| compound | system | theory | remark | ¹⁷O C_Q [MHz] | asymmetry parameter η of the electric field gradient tensor |
|---|---|---|---|---|---|
| a-InGaZnO4 cooled at a rate of 3 × 10¹² K/s | O atom (bonded to 3 Ga; 2.98 Å from the defect) at an O vacancy (charge 0; the missing O was bonded to 1 In and 2 Ga; nearest metals Ga at 1.5 Å, Ga at 1.7 Å, In at 2.4 Å, In at 3.2 Å and Ga at 3.6 Å) | DFT-r2SCAN | such values missed their lab check; a learned potential made the glass | 6.18 | 0.36 |